Calculations on cobalt substituting for aluminum at the Σ7 (321)[1̄11] symmetric tilt grain boundary in CsCl-type NiAl (0.92 nm² per solute atom) with GGA-PBEsol (remark: not checked against measurements) yield a Rice-Wang change in the work of separation per solute atom (negative if embrittling) (solute at its most stable site on either fracture surface) of 0.36 eV.
Calculations on Zr at the coincidence interface of Mo(110) with Ti-terminated TiN(111) (one solute atom per 0.98 nm², matched at 14:13 surface cells, rotated by 0.8°, TiN strained by 0.2% and -2.7%) with RPBE (remark: the same calculation in r2SCAN missed its lab check; an idealized interface, with no sites tried inside the TiN) yield a Rice-Wang change in the work of separation per solute atom (negative if embrittling) (solute on the TiN fracture surface) of 0.69 eV.
With RPBE, we obtain for P substituting for Al at the Σ5 (210)[001] symmetric tilt grain boundary in RuAl with the CsCl structure (1.19 nm² per solute atom) (remark: not checked against measurements) a Rice-Wang change in the work of separation per solute atom (negative if embrittling) (solute left where the cleavage finds it) of 0.31 eV.
Calculations on W substituting for Al at the (211) twin boundary in θ-CuAl₂ (0.74 nm² per solute atom) with GGA-PBEsol (remark: not checked against measurements) yield a Rice-Wang change in the work of separation per solute atom (negative if embrittling) (solute at its most stable site on either fracture surface) of 0.63 eV.
With RPBE, we obtain for substitutional Co at an Al site of the coincidence interface joining Al-terminated θ-phase CuAl₂(001) to Ta-terminated WC-structured TaN(0001) (area per solute 1.08 nm², supercell with 3:15 surface cells, rotation angle 15°, in-plane strains in TaN of 0.1% and -3.7%) (remark: the same calculation in r2SCAN missed its lab check; an idealized interface, with no sites tried inside the TaN; a lower, rearranged form isn't counted; the conductor would break within itself first; the fracture surfaces are metastable) a Rice-Wang change in the work of separation per solute atom (negative if embrittling) (solute on the CuAl2 fracture surface) of -1.16 eV.
Calculations on Ta at the coincidence interface of Rh(111) with two sheets of graphene (one solute atom per 0.81 nm², matched at 13:16 surface cells, rotated by 13.9°, graphene strained by -1.6% and -1.6%) with RPBE+D4 (remark: the same calculation in r2SCAN missed its lab check; an idealized interface, with no sites tried inside the graphene; its dispersion energy is unsure; its electronic state is unsure) yield a Rice-Wang change in the work of separation per solute atom (negative if embrittling) (solute on the Rh fracture surface) of 0.13 eV.
Calculations on Ti at the coincidence interface of Ir(111) with TiN(001) (one solute atom per 1.02 nm², matched at 16:11 surface cells, rotated by 4.3°, TiN strained by 3.6% and 0.3%) with r²SCAN (remark: this method missed its lab check; an idealized interface, with no sites tried inside the TiN) yield a Rice-Wang change in the work of separation per solute atom (negative if embrittling) (solute on the Ir fracture surface) of -0.20 eV and a change in the work of separation per area (solute on the Ir fracture surface) of -0.03 J/m².
With RPBE, we obtain for tetragonal WSi₂(110) ∥ 3C-SiC(111) (Si-terminated) coincidence interface with Mn on an W site (area per solute 0.71 nm², supercell with 4:9 surface cells, rotation angle 0.2°, in-plane strains in SiC of -1.7% and -2.5%) (remark: the same calculation in r2SCAN missed its lab check; an idealized interface, with no sites tried inside the SiC; includes a transfer of charge that parted faces wouldn't have) a Rice-Wang change in the work of separation per solute atom (negative if embrittling) (solute on the SiC fracture surface) of 1.31 eV.